formula & space group & system & functional & result \\
\hline
monoclinic Al3Te2Se2 & C2/m & -0.75% biaxial strain in the (100) plane & GGA-PBEsol & volume 22.7 Å³ per atom \\
cubic TaB & Fm-3m & on the lattice of TaC & GGA-PBEsol & elastic constant C44 149.8 GPa; Poisson's ratio (Hill average) 0.257; longitudinal speed of sound in a polycrystal 6.679 km/s; transverse speed of sound in a polycrystal 3.819 km/s; elastic Debye temperature 568.7 K \\